MoTaSeTe$_{3}$ (P3m1, #156) / SevenNet-l3i5 (machine-learned potential) (remark: doubtful: it includes the strain energy of another functional's geometry) / formation energy from the elements: -0.4 eV atom⁻¹
Sn$_{2}$CdHgTe$_{4}$ (P2/m, #10) / PBEsol / formation energy from the elements: -0.2 eV atom⁻¹
TiPt3S8 (P-3m1) / PET-OMat-S (machine-learned potential) (remark: doubtful: it includes the strain energy of another functional's geometry) / formation energy from the elements: -0.6 eV atom⁻¹
SrCuSCl (P4/nmm, #129) / WC (remark: doubtful: it includes the strain energy of another functional's geometry) / formation energy from the elements: -1.4 eV atom⁻¹
Fe8Pd3Pt2Ni3 (Amm2) / PBEsol / formation energy from the elements: -0.1 eV atom⁻¹
MgHgSeTe (P3m1, #156) / r2SCAN / formation energy from the elements: -0.7 eV atom⁻¹
Ba2Ga3Ge (Imm2) / LDA (remark: doubtful: it includes the strain energy of another functional's geometry) / formation energy from the elements: -0.6 eV atom⁻¹
LiHf2N3 (P-3m1) / LDA / formation energy from the elements: -1.8 eV atom⁻¹
Ge$_{2}$SnC$_{2}$ (Ima2, #46) / TM (remark: doubtful: it includes the strain energy of another functional's geometry) / formation energy from the elements: 0.6 eV atom⁻¹
Ge$_{5}$MgSe$_{4}$Te$_{2}$ (Pmm2, #25) / PBEsol / formation energy from the elements: -0.1 eV atom⁻¹
Zr$_{3}$CuAs (Cmcm, #63) / PET-MAD-S 1.6 (machine-learned potential) / formation energy from the elements: -0.5 eV atom⁻¹
Li$_{7}$Au$_{2}$ (P-31m, #162) / rMS-RPBEl (remark: doubtful: it includes the strain energy of another functional's geometry) / formation energy from the elements: -0.3 eV atom⁻¹
RhSn (C2/m, #12) / RPA@r²SCAN / formation energy from the elements: -0.5 eV atom⁻¹
V$_{5}$CrRu$_{4}$ (P4/mmm, #123) / HSE06 / formation energy from the elements: -0.3 eV atom⁻¹
CaTiS3 (Pm-3m) / RPA@r²SCAN / formation energy from the elements: -1.6 eV atom⁻¹
YNiLi (Pmma, #51) / HSE06 (remark: doubtful: it includes the strain energy of another functional's geometry) / formation energy from the elements: -0.2 eV atom⁻¹
ordered Al$_{0.625}$Ga$_{0.375}$As (Pmm2, #25) / PBEsol / formation energy from the elements: -0.4 eV atom⁻¹
Hf3PtS2Se6 (P2/m) / r²SCAN+D3(BJ) / formation energy from the elements: -1.3 eV atom⁻¹
CrMoFe2As4 (Pm) / HSE06 / formation energy from the elements: -0.2 eV atom⁻¹
Fe$_{2}$Rh$_{3}$Pt$_{2}$ (C2/m, #12) / r2SCAN (remark: not the ground state) / formation energy from the elements: -0.2 eV atom⁻¹
tetragonal Sr2CaPBi (P4/mmm) / r2SCAN / formation energy from the elements: -1.1 eV atom⁻¹
BaTiO$_{3}$ (P3m1, #156) / r2SCAN / formation energy from the elements: -2.9 eV atom⁻¹ [measured: BaTiO3 (P4mm): formation enthalpy = -1659.8 kJ/mol (298 K)]
Rb$_{3}$TaTe$_{4}$ (I-43m, #217) / LDA (remark: doubtful: it includes the strain energy of another functional's geometry) / formation energy from the elements: -0.7 eV atom⁻¹
Zr$_{4}$TaC$_{4}$ (I4/m, #87) / LDA (remark: doubtful: it includes the strain energy of another functional's geometry) / formation energy from the elements: -0.8 eV atom⁻¹
HfTiV$_{2}$Si$_{4}$ (Pmmm, #47) / r²SCAN+SOC / formation energy from the elements: -0.4 eV atom⁻¹
CaMgSi2P4 (I-4) / r²SCAN+D3(BJ) (remark: doubtful: it includes the strain energy of another functional's geometry) / formation energy from the elements: -0.6 eV atom⁻¹
Cs$_{6}$O$_{2}$ClBr (Cmmm, #65) / LDA (remark: doubtful: it includes the strain energy of another functional's geometry) / formation energy from the elements: -1.5 eV atom⁻¹
LaCdPO (R-3m, #166) / r2SCAN / formation energy from the elements: -2.0 eV atom⁻¹
GaB$_{2}$NSb$_{2}$ (P3m1, #156) / PET-MAD-S 1.6 (machine-learned potential) / formation energy from the elements: 0.1 eV atom⁻¹
Zr$_{4}$NbGa$_{3}$ (I4/mmm, #139) / SCAN (remark: doubtful: it includes the strain energy of another functional's geometry) / formation energy from the elements: -0.5 eV atom⁻¹
Hf$_{2}$Mn$_{6}$B (Fm-3m, #225) / vdW-DF2 / formation energy from the elements: -0.1 eV atom⁻¹
BaIrGe (P4/nmm) / r2SCAN / formation energy from the elements: -0.7 eV atom⁻¹